Computed values

| Crystal | Symmetry | Theory | Volume [Å³ per atom] |
|---|---|---|---|
| Sr3Zr3Se2S4 | P-62m | HSEsol | 21 |